Q: What does LAK on r2SCAN geometries give for a Ga atom (bonded to 5 O; to 6 O without the defect; 2.22 Å from the defect) at an O vacancy holding one H (charge +1; as H on metal; the missing O was bonded to 4 Ga; nearest metals Ga at 1.8 Å, Ga at 2.1 Å, Ga at 2.2 Å, Ga at 2.3 Å and Ga at 3.4 Å) in glassy Ga2O3 (remark: such values missed their lab check; a learned potential made the glass)?
A: The ⁷¹Ga quadrupole coupling C_Q (eQV_zz/h) is -17.8 MHz.

Task: estimate the LAK on r2SCAN geometries result for a Ga atom (bonded to 4 O; 3.05 Å from the defect) at an O vacancy holding one H (charge -1; as H on metal; the missing O was bonded to 1 Ga and 3 Zn; nearest metals Zn at 1.5 Å, Zn at 1.6 Å, Zn at 1.8 Å, Zn at 2.0 Å and Zn at 3.3 Å) in amorphous ternary oxide containing gallium and zinc in a mole ratio of 1 to 2 (remark: such values missed their lab check; a learned potential made the glass; metals trap two of the electrons, and in HSE06 such forms are almost never as stable as charge +1).
Answer: ⁷¹Ga quadrupole coupling C_Q (eQV_zz/h) 17.4 MHz

Task: estimate the LAK on r2SCAN geometries result for a Ga atom (bonded to 4 O; 3.76 Å from the defect) at interstitial H (charge +1; as a hydroxyl; nearest metals Ga at 2.4 Å, Zn at 2.4 Å, Ga at 2.6 Å, Ga at 3.1 Å and Ga at 3.2 Å) in amorphous ternary oxide containing gallium and zinc in a mole ratio of 5 to 1 (remark: such values missed their lab check; a learned potential made the glass).
Answer: ⁷¹Ga quadrupole coupling C_Q (eQV_zz/h) 22.4 MHz

Q: What does LAK on r2SCAN geometries give for a Ga atom (bonded to 4 O; 3.61 Å from the defect) at an O vacancy (charge +2; the missing O was bonded to 2 In and 2 Zn; nearest metals In at 2.0 Å, Zn at 2.5 Å, In at 2.6 Å, Zn at 3.1 Å and Zn at 3.3 Å) in amorphous InGaZnO4 of low density (5.53 g/cm³) (remark: such values missed their lab check; a learned potential made the glass; includes a lasting rearrangement of the glass; the sign means little, as η is near 1)?
A: The ⁷¹Ga quadrupole coupling C_Q (eQV_zz/h) is 13.9 MHz.

Task: estimate the LAK on r2SCAN geometries result for a Ga atom (neighbours O at 1.83, 1.85 and 1.85 Å; H at 1.68 Å; nearest metal In at 3.04 Å; 1.68 Å from the defect) at an O vacancy holding one H (charge +1; as H on metal; the missing O was bonded to 1 In, 1 Ga and 2 Zn; nearest metals Ga at 1.8 Å, Zn at 2.0 Å, Zn at 2.4 Å, In at 2.6 Å and Zn at 3.5 Å) in amorphous oxide with a metal composition of In:Ga:Zn = 2:1:3 (remark: such values missed their lab check; a learned potential made the glass).
Answer: ⁷¹Ga quadrupole coupling C_Q (eQV_zz/h) -9.4 MHz and quadrupole asymmetry parameter η 0.47

Q: What does LAK on r2SCAN geometries give for a Ga atom (bonded to 4 O; to 6 O without the defect; 2.21 Å from the defect) at an O vacancy holding one H (charge -1; as H on metal; the missing O was bonded to 2 In, 1 Ga and 1 Zn; nearest metals In at 2.0 Å, In at 2.2 Å, Ga at 2.2 Å, Zn at 2.3 Å and Ga at 3.5 Å) in amorphous oxide with a metal composition of In:Ga:Zn = 1:3:2 (remark: such values missed their lab check; a learned potential made the glass; metals trap two of the electrons, and in HSE06 such forms are almost never as stable as charge +1)?
A: The ⁷¹Ga quadrupole coupling C_Q (eQV_zz/h) is 31.5 MHz.

Task: estimate the LAK on r2SCAN geometries result for a Ga atom (bonded to 5 O; to 4 O without the defect; 2.88 Å from the defect) at interstitial H (charge -1; as H on metal; nearest metals Ga at 1.6 Å, Ga at 2.9 Å, Ga at 3.1 Å, In at 3.2 Å and In at 3.2 Å) in amorphous In-Ga-Zn oxide (In:Ga:Zn = 1:4:1) (remark: such values missed their lab check; a learned potential made the glass; usually not the lowest form at this charge; includes a lasting rearrangement of the glass).
Answer: ⁷¹Ga quadrupole coupling C_Q (eQV_zz/h) -20.5 MHz

Q: What does HSE06 on r2SCAN geometries give for a Ga atom (bonded to 4 O; 2.38 Å from the defect) at interstitial H (charge -1; as a hydroxyl; nearest metals Ga at 2.4 Å, In at 2.6 Å, Ga at 2.6 Å, In at 3.0 Å and Zn at 3.1 Å) in amorphous In-Ga-Zn oxide (In:Ga:Zn = 2:3:1) (remark: such values missed their lab check; a learned potential made the glass; metals trap two of the electrons, and in HSE06 such forms are almost never as stable as charge +1)?
A: The ⁷¹Ga quadrupole coupling C_Q (eQV_zz/h) is 22.0 MHz.

Q: What does r2SCAN give for a Ga atom (bonded to 4 O; 3.45 Å from the defect) at an O vacancy (charge +2; the missing O was bonded to 1 In and 2 Ga; nearest metals Ga at 2.1 Å, In at 2.4 Å, Ga at 2.5 Å, Ga at 3.2 Å and Ga at 3.4 Å) in amorphous oxide with a metal composition of In:Ga:Zn = 1:2:1 (remark: such values missed their lab check; a learned potential made the glass)?
A: The ⁷¹Ga quadrupole coupling C_Q (eQV_zz/h) is 6.7 MHz and the quadrupole asymmetry parameter η is 0.88.

Q: What does LAK on r2SCAN geometries give for a Ga atom (bonded to 6 O at 1.93 to 2.06 Å) in amorphous In-Ga oxide (In:Ga = 1:5) (defect-free, quenched sample 2) (remark: such values missed their lab check; a learned potential made the glass)?
A: The ⁷¹Ga quadrupole coupling C_Q (eQV_zz/h) is -4.3 MHz.

Q: What does HSE06 on r2SCAN geometries give for a Ga atom (bonded to 5 O at 1.92 to 1.97 Å) in amorphous ternary oxide containing indium and gallium in a mole ratio of 2 to 1 (defect-free, quenched sample 1) (remark: such values missed their lab check; a learned potential made the glass)?
A: The ⁷¹Ga quadrupole coupling C_Q (eQV_zz/h) is 21.9 MHz.

Q: What does LAK on r2SCAN geometries give for a Ga atom (bonded to 4 O; 3.27 Å from the defect) at interstitial H (charge -1; as a hydroxyl; nearest metals In at 2.4 Å, In at 2.5 Å, In at 2.9 Å, Ga at 2.9 Å and Ga at 3.3 Å) in amorphous oxide with a metal composition of In:Ga:Zn = 3:1:1 (remark: such values missed their lab check; a learned potential made the glass; metals trap two of the electrons, and in HSE06 such forms are almost never as stable as charge +1)?
A: The ⁷¹Ga quadrupole coupling C_Q (eQV_zz/h) is 19.8 MHz.

Task: estimate the r2SCAN result for a Ga atom (bonded to 5 O; 2.42 Å from the defect) at interstitial H (charge +1; as a hydroxyl; nearest metals Ga at 2.4 Å, In at 2.6 Å, In at 2.6 Å, In at 2.9 Å and In at 3.2 Å) in amorphous ternary oxide containing indium and gallium in a mole ratio of 1 to 1 (remark: such values missed their lab check; a learned potential made the glass).
Answer: ⁷¹Ga quadrupole coupling C_Q (eQV_zz/h) -26.2 MHz and quadrupole asymmetry parameter η 0.36

Task: estimate the r2SCAN result for a Ga atom (bonded to 4 O; 2.76 Å from the defect) at an O vacancy holding two H (charge +2; as one H on metal and a hydroxyl; the missing O was bonded to 1 In, 1 Ga and 2 Zn; nearest metals Zn at 1.8 Å, Zn at 2.0 Å, Ga at 2.2 Å, In at 2.9 Å and Zn at 3.3 Å) in amorphous oxide with a metal composition of In:Ga:Zn = 2:1:2 (remark: such values missed their lab check; a learned potential made the glass).
Answer: ⁷¹Ga quadrupole coupling C_Q (eQV_zz/h) -13.2 MHz and quadrupole asymmetry parameter η 0.69

Q: What does HSE06 on r2SCAN geometries give for a Ga atom (bonded to 4 O; 2.38 Å from the defect) at interstitial H (charge +1; as a hydroxyl; nearest metals Ga at 2.4 Å, In at 2.5 Å, Ga at 2.5 Å, Zn at 2.6 Å and Ga at 2.9 Å) in amorphous In-Ga-Zn oxide (In:Ga:Zn = 2:2:1) (remark: such values missed their lab check; a learned potential made the glass)?
A: The ⁷¹Ga quadrupole coupling C_Q (eQV_zz/h) is -11.6 MHz.

Q: What does HSE06 on r2SCAN geometries give for a Ga atom (bonded to 4 O; 3.07 Å from the defect) at an O vacancy holding one H (charge +1; as H on metal; the missing O was bonded to 2 Ga and 2 Zn; nearest metals Zn at 1.6 Å, Zn at 1.9 Å, Ga at 3.1 Å, Zn at 3.1 Å and Ga at 3.2 Å) in amorphous ternary oxide containing gallium and zinc in a mole ratio of 1 to 1 (remark: such values missed their lab check; a learned potential made the glass; includes a lasting rearrangement of the glass)?
A: The ⁷¹Ga quadrupole coupling C_Q (eQV_zz/h) is -26.0 MHz.

Q: What does r2SCAN give for a Ga atom (bonded to 5 O; 3.73 Å from the defect) at interstitial H (charge -1; as H on metal; nearest metals Zn at 1.6 Å, In at 2.0 Å, In at 2.4 Å, Zn at 2.8 Å and Ga at 3.7 Å) in amorphous oxide with a metal composition of In:Ga:Zn = 2:1:1 (remark: such values missed their lab check; a learned potential made the glass; usually not the lowest form at this charge; includes a lasting rearrangement of the glass)?
A: The ⁷¹Ga quadrupole coupling C_Q (eQV_zz/h) is 10.8 MHz and the quadrupole asymmetry parameter η is 0.18.